Computed values

GaPH2Br2 (C2221) / r2SCAN meta-GGA / density 2.97 g/cm³ / cohesive energy 2.79 eV/atom
TiReOsSb (P4/nmm) / r2SCAN+rVV10 / density 14.56 g/cm³ / cohesive energy 6.12 eV/atom / states at Fermi level 0.045 per eV per atom
LiCa2BiSe4 (Pm) / r2SCAN+rVV10 / density 5.01 g/cm³ / energy above competing phases 49 meV/atom / cohesive energy 3.96 eV/atom
KPbCoO4 (P2/c) / r2SCAN+rVV10 / density 5.95 g/cm³ / cohesive energy 4.26 eV/atom
MgZnNBr (I2_12_12_1) / r2SCAN meta-GGA / density 4.06 g/cm³ / cohesive energy 3.17 eV/atom
BiPO4 (C2) / r2SCAN meta-GGA / density 6.21 g/cm³ / energy above competing phases 19 meV/atom / cohesive energy 4.91 eV/atom; vs experimental value: BiPO4 (P21/m): density 6.323 g/cm³
CaNiGa2 (Cmcm) / r2SCAN meta-GGA / density 5.51 g/cm³ / energy above competing phases 5 meV/atom / cohesive energy 3.63 eV/atom / states at Fermi level 0.45 per eV per atom
MgPtRh2O6 (Cmmm) / r2SCAN meta-GGA / density 7.85 g/cm³ / cohesive energy 4.77 eV/atom / states at Fermi level 0.376 per eV per atom
CaAl (Cmcm) / r2SCAN meta-GGA / density 2.03 g/cm³ / energy above competing phases 33 meV/atom / cohesive energy 3.10 eV/atom / states at Fermi level 0.44 per eV per atom
α-Sr3(PO4)2 / r2SCAN+rVV10 / density 4.59 g/cm³ / energy above competing phases -63 meV/atom / cohesive energy 5.97 eV/atom; vs experimental value: density 4.53 g/cm³ (trigonal)
NiSe2 (P-3m1) / r2SCAN+rVV10 / density 6.65 g/cm³ / energy above competing phases 5 meV/atom / cohesive energy 3.78 eV/atom / states at Fermi level 0.43 per eV per atom; vs experimental value: NiSe2 (Pa-3): density 6.7948 g/cm³ (300 K)
Li2ZnTeSe (R3m) / r2SCAN meta-GGA / density 4.13 g/cm³ / energy above competing phases 23 meV/atom / cohesive energy 2.95 eV/atom
ZrNbRh6 (P6_3/mmc) / r2SCAN meta-GGA / density 11.25 g/cm³ / energy above competing phases 13 meV/atom / cohesive energy 6.24 eV/atom / states at Fermi level 0.71 per eV per atom
K2SrCl4 (I-42d) / r2SCAN+rVV10 / density 2.73 g/cm³ / energy above competing phases 10 meV/atom / cohesive energy 3.85 eV/atom
Pb(N3)Br (Pnma) / r2SCAN meta-GGA / density 5.73 g/cm³ / energy above competing phases 303 meV/atom / cohesive energy 3.73 eV/atom
Cs4Mo3Re2O18 (C2/c) / r2SCAN meta-GGA / density 4.38 g/cm³ / energy above competing phases 7 meV/atom / cohesive energy 5.32 eV/atom